DFT results

[DFT (PBEsol)] rhombohedral Cd2Zn5Se7 (space group R3m): mean electron mass = 0.08 m_e
[HSE06 hybrid DFT] La4Ge2SSe (space group Cmmm), at 2 GPa: calculated band gap = 0.00 eV
[MACE-MPA-0 (machine-learned potential)] hexagonal Ta4Pt3 (space group P6/mmm): volume = 16.8 Å³/atom
[rVV10] monoclinic vanadium(III) bromide (VBr3) (space group C2/m): density of states within about 0.2 eV of the Fermi level = 1.101 states/eV per atom, spin polarisation near the Fermi level = 100 %, largest spin moment on one atom = 1.912 μB
[DFT (PBEsol)] triclinic CuAgAl2Te4 (space group P1), +1% (001) biaxial strain: energy relative to the unstrained cell = 1.448 meV/atom, mean in-plane stress, positive in tension = 0.834 GPa
[DFT-LDA] Cd2ZnS2Se (space group I4mm): energy of formation = -0.51 eV/atom
[HSE06+D3] monoclinic C6H7NO3 (space group P2_1/m): mean electron mass = 2.73 m_e
[DFT (PBEsol)] rhombohedral IrCo2PdGa4 (space group R-3m): energy of formation = -0.36 eV/atom